Simulation summary

We ran rev-vdW-DF2 on r2SCAN+rVV10 geometries on the reaction Ge-Se + NH3 → Ge-NH2 + H-Se of one molecule with one Ge-Se bond in a-GeSe2 (at a typical Ge–Se–Ge linkage of 80°, breaking bond 2.38 Å, target Ge bonded to 4 Se, leaving Se to 2 Ge) (remark: barely checked against measurements; a learned potential made the glass; probably about 0.2 eV too low, to judge by coupled cluster on molecules; a higher saddle may lie on the way) and found that its relative TS energy ΔETS (w.r.t. the gas-phase reactant and guest-free glass) is 0.99 eV and its activation energy relative to the molecule's lowest-energy state next to the bond is 1.50 eV. We ran HSE06-D3(BJ)//r2SCAN+rVV10 on the etch step (*Ge)SiI3 + H(g) → *Ge• + SiHI3(g) (H• breaking the last Si-Ge back bond, from the Si side) on hydrogen-terminated germanium (111) with one Ge-H bond per top-layer atom (supercell cross-section 1.25 nm²) (remark: this method missed its lab check on barriers; a lower path may exist; any barrier to the etchant's arrival is left out; for an etchant aimed at that atom, though a free one may go elsewhere; its electronic state is in doubt; semilocal DFT tends to lower or remove radicals' barriers) and found that its energy of the transition state with respect to the infinitely separated reactants is -0.60 eV and its activation energy of the reverse reaction starting from the adsorbed products is 0.53 eV. When the reaction Te-O + NH3 → Te-NH2 + H-O of one molecule with one Te-O bond in a-TeO2 (avg. over 3 typical bond sites) is calculated with PBE0-D3(BJ) on r2SCAN+rVV10 geometries (remark: barely checked against measurements; a learned potential made the glass; probably about 0.2 eV too low, to judge by coupled cluster on molecules; many such bonds gave no path; at some sites the attacked bond doesn't fully break; at some sites a higher saddle may lie on the way), the relative TS energy ΔETS (w.r.t. the gas-phase reactant and guest-free glass) is 1.53 eV. We ran r2SCAN+rVV10 on the ligand transfer F* + TiCl4 → Cl* + TiFCl3, which hands Cl to a top Ga atom (originally bonded to 5 F) on amorphous GaF3 (1.39 nm^2 surface supercell) (remark: this method missed its lab check on barriers; a higher saddle may lie on the way; a lower path may exist; one site of one small amorphous model; the barrier may be largely the molecule's release from another site; the saddle may be that of another motion) and found that its ETS − E_separated reactants is -1.15 eV and its activation energy of the reverse reaction, measured from the adsorbed products is 0.05 eV. When the reaction B-O + H2S → B-SH + H-O of one molecule with one B-O bond in BPSG with an atomic ratio B:P:Si = 3:2:14 (modeled as Si28B6P4O75) (avg. over 3 typical bond sites) is calculated with r2SCAN on r2SCAN+rVV10 geometries (remark: barely checked against measurements; the glass is a bond-switching model; probably about 0.2 eV too low, to judge by coupled cluster on molecules; at some sites the attacked bond doesn't fully break), the relative TS energy ΔETS (w.r.t. the gas-phase reactant and guest-free glass) is 2.16 eV and the activation energy relative to the molecule's lowest-energy state next to the bond is 1.91 eV. We ran r2SCAN+rVV10 on the etch step Cl(g) → Cl (on the site's own Si), with the surface's Ge-Si parted (the first reaction of Cl• near the Si-Si back bond of (*Ge)(*Si)SiCl2; once the site has reacted with 1 Cl2; Ge in place of one of the site's Si neighbours) on Cl/Si(100)-(2×1) with Cl-Si-Si-Cl dimers (supercell cross-section 1.18 nm²) (remark: this method missed its lab check on barriers; another bond may react more easily; includes the strain of a crowded layer; semilocal DFT tends to lower or remove radicals' barriers; without the halogen atom's spin-orbit coupling) and found that its energy of the transition state with respect to the infinitely separated reactants is -0.34 eV. We ran rev-vdW-DF2 on r2SCAN+rVV10 geometries on the reaction Si-C + HCl → Si-Cl + H-C of one molecule with one Si-C bond in Si46N32C26H28 model of a-SiCN:H at 21 at% H (lowest identified by screening such bonds) (remark: barely checked against measurements; the glass is a bond-switching model; this glass's gap and easiest reactions may be those of defects; probably about 0.2 eV too low, to judge by coupled cluster on molecules; the molecule may have easier ways to react) and found that its relative TS energy ΔETS (w.r.t. the gas-phase reactant and guest-free glass) is 0.47 eV. We ran HSE06-D3(BJ)//r2SCAN+rVV10 with a ωB97M-V cluster correction on the reaction Cl(g) + H* → HCl(g) (abstraction by a radical) at a surface Si atom on H-passivated Si(111) (slab area 1.15 nm² per cell) (remark: r2SCAN+rVV10 missed its lab check on barriers; a lower path may exist; a state is metallic, and so sensitive to the k-mesh; its electronic state is in doubt; other bonds change too) and found that its barrier height measured from the separated reactants is -0.49 eV and its reverse barrier height measured from the adsorbed product state is 0.66 eV. When the reaction O-Co(acac)2* + H2O → O-Co(OH)(acac)* + Hacac (co-reactant's ligand exchange; following O-H* + Co(acac)3 → O-Co(acac)2* + Hacac; the grafted Co is bonded to one O and one OH of the surface) on α-cristobalite SiO2(101) with 4.9 single silanols per nm² (1.63 nm² cell) is calculated with HSE06-D3(BJ)//r2SCAN+rVV10 (remark: r2SCAN+rVV10 missed its lab check on barriers; a lower path may exist; a spin crossing wasn't calculated; a structure isn't fully relaxed), the ETS − E(separated reactants) is 0.19 eV and the overall energy barrier including desorption (largest rise from any state to a later one) is 2.24 eV. When the reaction Si-O + H2S → Si-SH + H-O of one molecule with one Si-O bond in Si27C18O45H54 model of porous organosilicate glass (SiCOH) with two methyls for every three silicon atoms (one site selected for low final-state energy, d(Si–O) = 1.63 Å, ∠Si–O–Si = 151°, attacked Si with 3 O and 1 C neighbors, leaving O with 2 Si) is calculated with rev-vdW-DF2 on r2SCAN+rVV10 geometries (remark: barely checked against measurements; the glass is a bond-switching model; probably about 0.2 eV too low, to judge by coupled cluster on molecules), the relative TS energy ΔETS (w.r.t. the gas-phase reactant and guest-free glass) is 1.48 eV and the activation energy relative to the molecule's lowest-energy state next to the bond is 1.88 eV. We ran r2SCAN+rVV10 on the reaction Si-O + HBr → Si-Br + H-O of one molecule with one Si-O bond in amorphous SiO_x network with stoichiometry x = 1.75 (represented by Si40O70) (for one 1.65 Å bond between the attacked Si (bound to 3 O, 1 Si) and the leaving O (bound to 2 Si, bond angle 135°), selected for a low-energy transition state) (remark: barely checked against measurements; the glass is a bond-switching model; probably about 0.2 eV too low, to judge by coupled cluster on molecules) and found that its relative TS energy ΔETS (w.r.t. the gas-phase reactant and guest-free glass) is 0.30 eV and its activation energy relative to the molecule's lowest-energy state next to the bond is 0.48 eV. When the reaction Ge-S + H2 → Ge-H + H-S of one molecule with one Ge-S bond in a-GeS2 (one bond chosen for a low-lying TS, d(Ge–S) = 2.33 Å, ∠Ge–S–Ge = 76° and 81° from this bond, 4 S on the attacked Ge, 3 Ge on the leaving S) is calculated with r2SCAN on r2SCAN+rVV10 geometries (remark: barely checked against measurements; a learned potential made the glass; probably about 0.2 eV too low, to judge by coupled cluster on molecules; a higher saddle may lie on the way), the relative TS energy ΔETS (w.r.t. the gas-phase reactant and guest-free glass) is 0.68 eV and the activation energy relative to the molecule's lowest-energy state next to the bond is 0.63 eV. When the reaction Si-O + CH3OH → Si-OCH3 + H-O of one molecule with one Si-O bond in amorphous SiO2 with one OH group to six Si (modelled as Si36O75H6) (at one 1.62 Å bond picked as typical, with the attacked Si bonded to 4 O, and the leaving O to 2 Si at an angle of 128° to the bond) is calculated with r2SCAN+rVV10 (remark: barely checked against measurements; the glass is a bond-switching model; probably about 0.2 eV too low, to judge by coupled cluster on molecules; the highest of 2 saddles; a higher saddle may lie on the way), the relative TS energy ΔETS (w.r.t. the gas-phase reactant and guest-free glass) is 1.50 eV and the activation energy relative to the molecule's lowest-energy state next to the bond is 1.68 eV. We ran r2SCAN on r2SCAN+rVV10 geometries on the reaction Si-O + HCl → Si-Cl + H-O of one molecule with one Si-O bond in borosilicate glass with four B to 15 Si (modelled as Si30B8O72) (at one 1.62 Å bond picked as typical, with the attacked Si bonded to 4 O, and the leaving O to 2 Si at an angle of 151° to the bond) (remark: barely checked against measurements; the glass is a bond-switching model; probably about 0.2 eV too low, to judge by coupled cluster on molecules) and found that its relative TS energy ΔETS (w.r.t. the gas-phase reactant and guest-free glass) is 1.82 eV and its activation energy relative to the molecule's lowest-energy state next to the bond is 2.05 eV. When the reaction Si-N + HBr → Si-Br + H-N of one molecule with one Si-N bond in amorphous SiOCN network in which 11% of the atoms are hydrogen (simulation cell Si40O40N18C10H14) (one representative reaction site, 1.74 Å bond, target Si linked to 3 O and 1 N, leaving-group N linked to 1 H and 2 Si at 107° and 139° to that bond) is calculated with r2SCAN+rVV10 (remark: barely checked against measurements; the glass is a bond-switching model; probably about 0.2 eV too low, to judge by coupled cluster on molecules; the attacked bond doesn't fully break), the relative TS energy ΔETS (w.r.t. the gas-phase reactant and guest-free glass) is 1.77 eV and the activation energy relative to the molecule's lowest-energy state next to the bond is 2.24 eV. When the reaction Si-O + CH3OH → Si-OCH3 + H-O of one molecule with one Si-O bond in organosilicate glass (SiCOH) with one methyl group to each Si (modelled as Si22C22O33H66) (at one 1.64 Å bond picked for a low transition state, with the attacked Si bonded to 3 O and 1 C, and the leaving O to 2 Si at an angle of 127° to the bond) is calculated with r2SCAN on r2SCAN+rVV10 geometries (remark: barely checked against measurements; the glass is a bond-switching model; probably about 0.2 eV too low, to judge by coupled cluster on molecules), the relative TS energy ΔETS (w.r.t. the gas-phase reactant and guest-free glass) is 1.30 eV and the activation energy relative to the molecule's lowest-energy state next to the bond is 1.59 eV. When the reaction O-H* + Ti(NMe2)4 → O-Ti(NMe2)3* + HNMe2 (first ligand exchange) on hydroxylated bixbyite Y2O3(111) surface with a bridging OH density of 3.1 nm⁻² (periodic surface cell, 1.94 nm²) is calculated with r2SCAN+rVV10 (remark: this method missed its lab check on barriers; a higher saddle may lie on the way), the ETS − E(separated reactants) is -1.14 eV and the reverse reaction barrier relative to the adsorbed product state is 1.29 eV. When the reaction La-O + H2S → La-SH + H-O of one molecule with one La-O bond in amorphous La2Si2O7 (lowest found in a search over such bonds) is calculated with rev-vdW-DF2 on r2SCAN+rVV10 geometries (remark: barely checked against measurements; a learned potential made the glass; probably about 0.2 eV too low, to judge by coupled cluster on molecules; the search is unsure in glasses with a metal; the molecule may have easier ways to react; the attacked bond doesn't fully break), the relative TS energy ΔETS (w.r.t. the gas-phase reactant and guest-free glass) is -0.36 eV. When the reaction Zr-O + NH3 → Zr-NH2 + H-O of one molecule with one Zr-O bond in a-Zr2Al2O7 (at one representative 2.17 Å Zr–O bond, attacked Zr coordinated by 7 O, leaving O by 1 Al and 2 Zr at 97° and 107° to that bond) is calculated with PBE0-D3(BJ) on r2SCAN+rVV10 geometries (remark: barely checked against measurements; a learned potential made the glass; other bonds change too; probably about 0.2 eV too low, to judge by coupled cluster on molecules; the search is unsure in glasses with a metal; the attacked bond doesn't fully break), the relative TS energy ΔETS (w.r.t. the gas-phase reactant and guest-free glass) is 3.35 eV. We ran PBE0-D3(BJ) on r2SCAN+rVV10 geometries on the reaction Al-N + H2S → Al-SH + H-N of one molecule with one Al-N bond in amorphous AlN (at one 1.81 Å bond picked for a low transition state and for a low product, with the attacked Al bonded to 4 N, and the leaving N to 4 Al at angles of 86°, 109° and 126° to the bond) (remark: barely checked against measurements; a learned potential made the glass; other bonds change too; probably about 0.2 eV too low, to judge by coupled cluster on molecules; the search is unsure in glasses with a metal; the attacked bond doesn't fully break) and found that its relative TS energy ΔETS (w.r.t. the gas-phase reactant and guest-free glass) is 1.39 eV and its activation energy relative to the molecule's lowest-energy state next to the bond is 0.61 eV. When the reaction Al-O + NH3 → Al-NH2 + H-O of one molecule with one Al-O bond in a-LaAlO3 (at one 1.78 Å bond of the attacked AlO4 unit, selected for low transition-state energy, the leaving O bound to 2 Al and 2 La at 99°, 109° and 136° from the bond) is calculated with r2SCAN on r2SCAN+rVV10 geometries (remark: barely checked against measurements; a learned potential made the glass; other bonds change too; probably about 0.2 eV too low, to judge by coupled cluster on molecules; the search is unsure in glasses with a metal; includes a lasting rearrangement of the glass), the relative TS energy ΔETS (w.r.t. the gas-phase reactant and guest-free glass) is 0.77 eV. We ran PBE0-D3(BJ) on r2SCAN+rVV10 geometries on the reaction Si-Si + H2 → Si-H + H-Si of one molecule with one Si-Si bond in Si52N56H16 model of Si-rich a-SiN:H with 13% hydrogen content (at one 2.37 Å bond picked as typical, with the attacked Si bonded to 2 N and 2 Si, and the leaving Si to 1 H, 2 N and 1 Si at angles of 100°, 114° and 119° to the bond) (remark: barely checked against measurements; the glass is a bond-switching model; other bonds change too; probably about 0.2 eV too low, to judge by coupled cluster on molecules; the highest of 2 saddles; a higher saddle may lie on the way) and found that its relative TS energy ΔETS (w.r.t. the gas-phase reactant and guest-free glass) is 2.67 eV and its activation energy relative to the molecule's lowest-energy state next to the bond is 2.84 eV. When the reaction Al-O + NH3 → Al-NH2 + H-O of one molecule with one Al-O bond in a-Al2SiO5 (breaking one 1.7 Å bond, chosen for its low saddle-point energy, between an attacked Al with 4 O ligands and a leaving O linking 2 Al at an angle of 126°) is calculated with PBE0-D3(BJ) on r2SCAN+rVV10 geometries (remark: barely checked against measurements; a learned potential made the glass; other bonds change too; probably about 0.2 eV too low, to judge by coupled cluster on molecules; the search is unsure in glasses with a metal; the attacked bond doesn't fully break), the relative TS energy ΔETS (w.r.t. the gas-phase reactant and guest-free glass) is -0.14 eV. We ran r2SCAN on r2SCAN+rVV10 geometries on the reaction W-O + H2S → W-SH + H-O of one molecule with one W-O bond in a-WO3 (at a typical W–O–W linkage of 170°, breaking bond 2.02 Å, target W bonded to 5 O, leaving O to 2 W) (remark: barely checked against measurements; a learned potential made the glass; its cells are open ones, with large voids; probably about 0.2 eV too low, to judge by coupled cluster on molecules; the search is unsure in glasses with a metal; the attacked bond doesn't fully break) and found that its relative TS energy ΔETS (w.r.t. the gas-phase reactant and guest-free glass) is 0.66 eV. We ran HSE06-D3(BJ)//r2SCAN+rVV10 on the etch step (*NH)2(*O)SiF + HF(g) + HF(g) → (*NH)(*O)SiF2 + *NH2 + HF(g) (HF breaking the Si-N back bond, with a second HF as the proton's relay) on NH2/OH/NH-terminated a-Si2N2O (1.7, 3.4 and 3.4 groups/nm², respectively) (Si site with initial bond lengths Si–F 1.59 Å, Si–O 1.64 Å, Si–N 1.69 and 1.71 Å, 1.71 Å bond cleaved, 1.18 nm² cell) (remark: r2SCAN+rVV10 missed its lab check on barriers; a higher saddle may lie on the way; its edge-sharing tetrahedra may be unusually reactive; one patch of a glass that a learned potential made; one site of one small amorphous model; the saddle covers only a later part of the step; the saddle covers only part of the step; the surface is metastable, as it has a lower form) and found that its energy of the transition state with respect to the infinitely separated reactants is -0.69 eV and its activation energy of the reverse reaction starting from the adsorbed products is 0.81 eV. We ran rev-vdW-DF2 on r2SCAN+rVV10 geometries on the reaction In-O + NH3 → In-NH2 + H-O of one molecule with one In-O bond in a-InGaZnO4 (at one 2.27 Å bond picked for a low product, with the attacked In bonded to 5 O, and the leaving O to 1 Ga, 2 Zn and 1 In at angles of 90°, 95° and 118° to the bond) (remark: barely checked against measurements; a learned potential made the glass; other bonds change too; probably about 0.2 eV too low, to judge by coupled cluster on molecules; the search is unsure in glasses with a metal; the attacked bond doesn't fully break; includes a lasting rearrangement of the glass) and found that its relative TS energy ΔETS (w.r.t. the gas-phase reactant and guest-free glass) is 2.02 eV. When the reaction Ge-Ge + HCl → Ge-Cl + H-Ge of one molecule with one Ge-Ge bond in a-GeSe (selected typical bond: 2.47 Å, target Ge coordination: 2 Se and 2 Ge, leaving Ge coordination: 2 Se and 2 Ge, angles to the bond at the leaving atom: 91°, 102°, 151°) is calculated with PBE0-D3(BJ) on r2SCAN+rVV10 geometries (remark: barely checked against measurements; a learned potential made the glass; probably about 0.2 eV too low, to judge by coupled cluster on molecules; the highest of 2 saddles; a higher saddle may lie on the way), the relative TS energy ΔETS (w.r.t. the gas-phase reactant and guest-free glass) is 1.68 eV and the activation energy relative to the molecule's lowest-energy state next to the bond is 2.08 eV. When the reaction O-H* + MgCp2 → O-Mg(C5H5)* + CpH (first ligand exchange) on hydroxylated monoclinic-phase ZrO2(-111) at 4.5 bridging OH per nm² (slab area 1.33 nm² per cell) is calculated with rev-vdW-DF2//r2SCAN+rVV10 (remark: r2SCAN+rVV10 missed its lab check on barriers; a higher saddle may lie on the way), the barrier height measured from the separated reactants is -0.94 eV and the reverse barrier height measured from the adsorbed product state is 0.37 eV. We ran r2SCAN on r2SCAN+rVV10 geometries on the reaction Si-C + H2S → Si-SH + H-C of one molecule with one Si-C bond in organosilicate glass (SiCOH) with CH2 as a quarter of its bridges (modelled as Si32C16O48H32) (at one 1.87 Å bond picked for a low transition state, with the attacked Si bonded to 2 O and 2 C, and the leaving C to 2 H and 2 Si at angles of 109°, 110° and 111° to the bond) (remark: barely checked against measurements; the glass is a bond-switching model; probably about 0.2 eV too low, to judge by coupled cluster on molecules) and found that its relative TS energy ΔETS (w.r.t. the gas-phase reactant and guest-free glass) is 2.11 eV and its activation energy relative to the molecule's lowest-energy state next to the bond is 2.41 eV. When the reaction In-O + NH3 → In-NH2 + H-O of one molecule with one In-O bond in amorphous In2O3 (mean over 3 typical bonds) is calculated with PBE0-D3(BJ) on r2SCAN+rVV10 geometries (remark: barely checked against measurements; a learned potential made the glass; probably about 0.2 eV too low, to judge by coupled cluster on molecules; the search is unsure in glasses with a metal; at some sites the attacked bond doesn't fully break; at some sites it includes a lasting rearrangement of the glass), the relative TS energy ΔETS (w.r.t. the gas-phase reactant and guest-free glass) is 2.41 eV. We ran HSE06-D3(BJ)//r2SCAN+rVV10 on the reaction NH3(g) + C2H5* → NH2* + C2H6(g) (exchange with a surface group; the molecule's H atom bonds to the surface group's C atom, and the rest of the molecule stays on the surface) at a surface Ga atom on otherwise clean (11-20)-oriented GaN surface (H on an adjacent N, 1.14 nm² surface cell) (remark: not checked against measurements; the barrier may be largely the molecule's release from another site) and found that its ETS − E(separated reactants) is 0.13 eV and its reverse reaction barrier relative to the adsorbed product state is 0.26 eV. When the reaction Si-CH3 + H2S → Si-SH + CH4 of one molecule with one Si-CH3 bond in OSG network (SiCOH) of composition Si30C10O55H30 with a third as many CH3 groups as silicon atoms (at a typical Si–C linkage of 1.84 Å, target Si bonded to 3 O and 1 C, leaving C to 3 H and 1 Si, with Si–C–X angles of 107°, 113° and 114°) is calculated with r2SCAN+rVV10 (remark: barely checked against measurements; the glass is a bond-switching model; probably about 0.2 eV too low, to judge by coupled cluster on molecules), the relative TS energy ΔETS (w.r.t. the gas-phase reactant and guest-free glass) is 2.25 eV and the activation energy relative to the molecule's lowest-energy state next to the bond is 2.67 eV.